Calculated properties

Formula; Symmetry; System; Method; Remark; Result
single aluminum adatom on copper (100) subjected to 3% in-plane biaxial compression; -; -; transition-state theory on RPBE with r2SCAN+rVV10's prefactor; not checked against measurements; "rate constant k_hop(25 °C) per path, easiest direction 97000 s⁻¹; rate constant k_hop(100 °C) per path, easiest direction 3.6e+06 s⁻¹; rate constant k_hop(250 °C) per path, easiest direction 2.2e+08 s⁻¹; rate constant k_hop(400 °C) per path, easiest direction 2.2e+09 s⁻¹"
reaction AlH3(N(CH3)3)* → AlH2(N(CH3)3)* + H* on Al-terminated Al3Ta(110) precovered with 7.2 Cl per nm²; -; 1.4 nm² cell; harmonic transition-state theory on r2SCAN+rVV10//rev-vdW-DF2; "the same calculation in rev-vdW-DF2 missed its lab check on clean surfaces' barriers; the layer has a lower arrangement that the search missed; the surface itself rearranges; may include a further rebuilding of the surface; may be too fast, as any rise to the separated fragments isn't counted"; log10 of the unblocked reaction probability per gas-surface encounter at 300 °C (no blocking by the layer) 0.0
InSb (F-43m) with Sn replacing 3.12% of the In atoms (4.5×10²⁰ cm⁻³); -; periodic array of neutral dopants, at the undoped r2SCAN+rVV10 lattice, no spin-orbit coupling; r2SCAN; the same calculation in HSE06 missed its lab check; "Burstein–Moss shift of the undoped host at the same electron concentration in the rigid-band approximation 1.016 eV; optical effective mass m*_opt from rigidly filling the undoped host's conduction band with as many electrons 0.181 m_0; unscreened plasma frequency ħω_p (rigid-band model of the undoped host, same electron density) 1.86 eV"
hexagonal La₂O₃; -; defect pair of substitutional Si on the La site and a La monovacancy (Si_La–V_La), charge -1, spin 1/2, about C1 symmetry, nucleus: La with 7 O at 2.36 to 2.88 Å, 4.56 Å from the atom with the most spin; DD-PBE0 on HSE06 geometries; this charge is never the stable one; Voronoi spin population of the atom 0.004 electrons
amorphous Ga-Zn-O with Ga:Zn = 1:1; -; O atom (bonded to 2 Ga and 2 Zn at 1.85 to 2.15 Å) (the higher in coupling of 2 such), defect-free, quenched sample 3; LAK on r2SCAN geometries; "such values missed their lab check; a learned potential made the glass"; ¹⁷O NMR quadrupolar coupling parameter C_Q 2.15 MHz
4H-SiC; -; defect pair of a C antisite on the Si site and substitutional N on the C site (C_Si–N_C), 4H polytype, charge 0, spin 1/2, on the hexagonal site of C and the quasi-cubic site of Si, about Cs symmetry, nucleus: N with 3 Si at 1.77 Å, part of the defect, 2.76 Å from the atom with the most spin; PBEsol on HSE06 geometries; -; "¹⁴N isotropic hyperfine coupling constant 9.10 MHz; dipolar hyperfine coupling T of ¹⁴N (A∥ = A_iso + 2T) 1.02 MHz; ¹⁴N NQCC -2.20 MHz; Voronoi spin population of the atom 0.023 electrons"
α-Al₂O₃; R3̄c, #167; substitutional Co on the Al site (Co_Al), charge -1, spin 3/2, about C3 symmetry, nucleus: Al with 6 O at 1.81 to 1.98 Å, 3.57 Å from the atom with the most spin, mean of 3 alike; DD-PBE0 on HSE06 geometries; -; "aluminum-27 nuclear quadrupole coupling eQV_zz/h -3.85 MHz; Voronoi spin population of the atom 0.001 electrons"
MoBr₄·(CH₃)₂NNH₂ adduct preceding gas-phase protolysis to Mo(CH₃N(CH₃)NH)Br₃ and HBr; -; triplet; ωB97X-D3(BJ); -; "H-Br internuclear distance for the bond formed in going from reactants to products 2.98 Å; Mayer bond order of the H–Br bond formed in the reaction 0.00"
a free-standing (112) film of 8 cation layers cut from tetragonal (P42/nmc) HfO2; -; indexed on a 3.6 × 3.6 × 5.2 Å cell, with 1 × (3 O replaced by 2 N) on each face per 36 Å² cell; HSE06 on r2SCAN+rVV10 geometries; "not checked against measurements; the bare film is only metastable; it may have no barrier to the lower form; only metastable"; "total energy change from the clean film per replacement of 3 O by 2 N, with NH₃ uptake and H₂O release (exothermic if negative) 3.758 eV; ionization potential change ΔI compared with the bare slab (bulk valence band top to vacuum level, both faces averaged) 0.02 eV"
α-cristobalite SiO₂(101) surface with 4.9 single silanol groups/nm²; -; "reaction O-GaEt2* + N2O → O-GaEt(OEt)* + N2 (oxidant's insertion; following O-H* + GaEt3 → O-GaEt2* + C2H6; the grafted Ga is bonded to one O and one OH of the surface), 1.63 nm² cell"; HSE06-D3(BJ)//r2SCAN+rVV10; not checked against measurements; "adsorption energy prior to reaction (negative values indicate binding) -0.25 eV; E(separated products) − E(separated reactants) -3.24 eV; ΔE (separated reactants → adsorbed products, before desorption) -3.38 eV; gaseous product desorption energy 0.14 eV"
fluorinated (1̄11) facet of m-ZrO₂ carrying 18.0 F per square nanometre; -; "reaction Zr* + 4 F* + Htfac(g) → Zr vacancy + ZrF3(tfac)(g) + HF(g) (tfac = trifluoroacetylacetonate) at a top Zr atom (originally bonded to 6 F; already out on the surface, 6.4 Å from its lattice site), in a rebuilt form of the surface, 1.33 nm² cell"; r2SCAN+rVV10; "this method missed its lab check on which materials etch; the surface has many rebuilt forms, and lower ones may exist; the surface is metastable, as it has a lower form"; ΔE_overall per atom removed 2.41 eV
the reaction MoCl4* → MoCl3* + Cl* on Mo(321) precovered with 12.6 NH per nm²; -; 1.11 nm² cell; rev-vdW-DF2; -; "d_TS(Mo-Cl), breaking bond 3.24 Å; magnitude of the imaginary frequency at the transition state in the rigid-slab approximation 44 cm^-1; q_ads(TS), net Bader charge -1.13 e; ZPE difference between transition state and initial state -0.01 eV"
InP; -; substitutional Na on the In site (Na_In), charge -1, spin 1/2, about C3v symmetry, nucleus: P with 4 In at 2.56 Å, 3.86 Å from the atom with the most spin, mean of 3 alike; PBEsol on HSE06 geometries; -; Voronoi spin population of the atom 0.049 electrons
amorphous Ga-Zn-O with Ga:Zn = 1:2; -; "Zn atom (bonded to 4 O; 2.44 Å from the defect) at interstitial H (charge -1; as H on metal; nearest metals Zn at 1.6 Å, Zn at 2.0 Å, Zn at 2.4 Å, Ga at 2.5 Å and Ga at 2.9 Å)"; r2SCAN; "such values missed their lab check; a learned potential made the glass; usually not the lowest form at this charge; includes a lasting rearrangement of the glass"; "electric quadrupole interaction constant C_Q(⁶⁷Zn) 19.6 MHz; η (EFG) 0.42"
amorphous InGaZnO_x (In/Ga/Zn molar ratio 2/1/3); -; "O atom (bonded to 1 In and 3 Zn; 3.30 Å from the defect) at interstitial H (charge -1; as a hydroxyl; nearest metals Zn at 2.5 Å, Zn at 2.6 Å, Zn at 2.6 Å, Ga at 2.7 Å and In at 2.7 Å)"; HSE06 on r2SCAN geometries; "such values missed their lab check; a learned potential made the glass; it may ionize in a larger cell; metals trap two of the electrons, and in HSE06 such forms are almost never as stable as charge +1; the sign means little, as η is near 1"; ¹⁷O NMR quadrupolar coupling parameter C_Q -2.20 MHz
one Ne atom on free-standing monolayer 1H-WS2 with a vacancy of one W and three of its S neighbours (cut from the upper face); -; -; transition-state theory on r2SCAN+rVV10; "not checked against measurements; the defect has reconstructed, with an atom moved to another site; rough, by a factor of ten or more; no tunnelling"; "log10 of the number of permeation-barrier crossings per pore per second from feed gas at 1 bar and 25 °C -36.8; log10 of the permeation rate prefactor (s⁻¹ per pore, from the gas phase at 1 bar, 25 °C) 5.9; log10 of the number of permeation-barrier crossings per pore per second from feed gas at 1 bar and 400 °C -12.8; log10 of the permeation rate prefactor (s⁻¹ per pore, from the gas phase at 1 bar, 400 °C) 6.1"